{"compound": "F-terminated Si(111) (one F per surface Si atom)", "system": "etch step (*Si)3SiF + H2O(g) → (*Si)2SiF(OH) + *SiH (H2O breaking the Si-Si back bond), cell area 1.15 nm²", "method": "transition-state theory on HSE06-D3(BJ)//r2SCAN+rVV10", "remark": "r2SCAN+rVV10 missed its lab check on barriers", "log10 of the elementary-step rate per free surface site in s⁻¹ from the gas at p = 1 Torr and T = 25 °C": -19.1, "log10 of the elementary-step rate per free surface site in s⁻¹ from the gas at p = 1 Torr and T = 250 °C": -10.0, "log10 of the elementary-step rate per free surface site in s⁻¹ from the gas at p = 1 Torr and T = 600 °C": -4.9, "log₁₀[k(25 °C)/s⁻¹] for reaction from the adsorbed complex": -11.8}
{"compound": "SiO2(101) surface in the α-cristobalite phase with a silanol number of 4.9 OH/nm² (single silanols)", "system": "etch step (*O)SiF3 + HBr(g) → *OH + SiBrF3(g) (HBr breaking the last Si-O back bond; once the site has reacted with 2 HF), cell area 1.63 nm²", "method": "transition-state theory on HSE06-D3(BJ)//r2SCAN+rVV10 with a ωB97M-V cluster correction", "remark": "r2SCAN+rVV10 missed its lab check on barriers; a higher saddle may lie on the way; the saddle covers only a later part of the step", "log10 of the elementary-step rate per free surface site in s⁻¹ from the gas at p = 1 Torr and T = 25 °C": -16.9, "log10 of the elementary-step rate per free surface site in s⁻¹ from the gas at p = 1 Torr and T = 250 °C": -8.9, "log10 of the elementary-step rate per free surface site in s⁻¹ from the gas at p = 1 Torr and T = 600 °C": -4.5, "common logarithm of the barrier-crossing rate coefficient in s⁻¹ from the beginning of the reaction path at 25 °C": -9.3, "common logarithm of the barrier-crossing rate coefficient in s⁻¹ from the beginning of the reaction path at 250 °C": 0.3}
{"compound": "otherwise hydrogen-covered silicon (001)-(2×1) surface with SB steps in the rebonded configuration", "system": "reaction GeH4(g) → GeH3* + H* (dissociative adsorption) at two neighbouring rebonded atoms at a step's foot (bare Ge and bare Ge), 4.73 nm² supercell", "method": "transition-state theory on RPBE//r2SCAN+rVV10", "remark": "r2SCAN+rVV10 missed its lab check on barriers", "common logarithm of the barrier-crossing frequency per free site, in s⁻¹, from the gas at 1 Torr and 400 °C": 2.1, "common logarithm of the barrier-crossing frequency per free site, in s⁻¹, from the gas at 1 Torr and 600 °C": 2.3, "common logarithm of the barrier-crossing frequency per free site, in s⁻¹, from the gas at 1 Torr and 800 °C": 2.5, "common logarithm of the barrier-crossing frequency per free site, in s⁻¹, from the gas at 1 Torr and 1000 °C": 2.7}